With r2SCAN-D4//ωB97X-D3(BJ), we obtain for the Ru(CO)3(OH2)⁺ + CO + 2e⁻ channel in electron ionization of gas-phase Ru(CO)4(OH2) (remark: not checked against measurements) a 0 K thermochemical limit for the reaction of 8.35 eV.

Calculations on the gas-phase dissociative electron attachment e⁻ + GaMe(OEt) → Ga(OEt) + CH3⁻ with PBE0-D3(BJ)//ωB97X-D3(BJ) (remark: not checked against measurements) yield a 0 K thermochemical limit for the reaction of 1.02 eV.

Calculations on the gas-phase dissociative electron attachment e⁻ + Ti(MeCp)Cl3 → Ti(MeCp)Cl2⁻ + Cl with PBE0-D3(BJ)//ωB97X-D3(BJ) (remark: not checked against measurements) yield a 0 K thermochemical limit for the reaction of 2.20 eV.

With ωB97M-V//ωB97X-D3(BJ), we obtain for the gas-phase dissociative electron attachment e⁻ + W(NtBu)2(NMe2) → W(NtBu)(NMe2)⁻ + NtBu (remark: not checked against measurements; a ground state's spin is unsure) a 0 K thermochemical limit for the reaction of 4.57 eV.

With ωB97M-V//ωB97X-D3(BJ), we obtain for the gas-phase dissociative electron attachment e⁻ + Nb(SH)3 → Nb(SH)2 + SH⁻ (remark: not checked against measurements; the neutral has a lower form) a 0 K thermochemical limit for the reaction of 1.24 eV.

Calculations on the gas-phase dissociative ionization e⁻ + Ta(iPr)F4 → Ta(iPr)F3⁺ (rearranged) + F + 2 e⁻ with B2GP-PLYP-D3(BJ)//ωB97X-D3(BJ) (remark: not checked against measurements) yield a 0 K thermochemical limit for the reaction of 12.73 eV.

Calculations on the gas-phase dissociative electron attachment e⁻ + InMe2(vinyl) → InMe(vinyl)⁻ + CH3 with B2GP-PLYP-D3(BJ)//ωB97X-D3(BJ) (remark: not checked against measurements) yield a 0 K thermochemical limit for the reaction of 1.26 eV.

Calculations on the gas-phase dissociative ionization e⁻ + InMe(OH) → In(OH)⁺ + CH3 + 2 e⁻ with r2SCAN-D4//ωB97X-D3(BJ) (remark: not checked against measurements) yield a 0 K thermochemical limit for the reaction of 9.59 eV.

With B2GP-PLYP-D3(BJ)//ωB97X-D3(BJ), we obtain for the gas-phase DEA reaction YH2 + e⁻ → YH⁻ + H (remark: not checked against measurements; spin-contaminated) a 0 K thermochemical limit for the reaction of 2.35 eV.

With B2GP-PLYP-D3(BJ)//ωB97X-D3(BJ), we obtain for the gas-phase dissociative electron attachment e⁻ + IrCp(cod) → Ir(cod)⁻ + Cp (cod: 1,5-cyclooctadiene) (remark: not checked against measurements) a 0 K thermochemical limit for the reaction of 4.79 eV.

Calculations on the gas-phase dissociative ionization e⁻ + GaCl2(OMe) → GaCl(OMe) + Cl⁺ + 2 e⁻ with CCSD(T)//ωB97X-D3(BJ) (remark: not checked against measurements) yield a 0 K thermochemical limit for the reaction of 17.16 eV.

With r2SCAN-D4//ωB97X-D3(BJ), we obtain for the gas-phase dissociative electron attachment e⁻ + HfH2Cl2 → HfH2Cl + Cl⁻ (remark: not checked against measurements) a 0 K thermochemical limit for the reaction of 1.97 eV.

Calculations on the gas-phase dissociative electron attachment e⁻ + PdCl2(PMe3) → PdCl2⁻ + PMe3 with PBE0-D3(BJ)//ωB97X-D3(BJ) (remark: not checked against measurements) yield a 0 K thermochemical limit for the reaction of -0.84 eV.

Calculations on the gas-phase ion-pair formation e⁻ + ReI5 → ReI4⁺ + I⁻ + e⁻ with r2SCAN-D4//ωB97X-D3(BJ) (remark: not checked against measurements) yield a 0 K thermochemical limit for the reaction of 5.65 eV.

Calculations on the gas-phase reaction e + Ru(NH2)3 → NH2⁺ + Ru(NH2)2 + 2e with ωB97M-V//ωB97X-D3(BJ) (remark: not checked against measurements; a ground state's spin is unsure) yield a 0 K thermochemical limit for the reaction of 14.37 eV.

Calculations on the gas-phase electron-impact dissociative ionization e + HNC → CN⁺ + H + 2e (parent molecule: hydrogen isocyanide) with ωB97M-V//ωB97X-D3(BJ) yield a 0 K thermochemical limit for the reaction of 18.96 eV.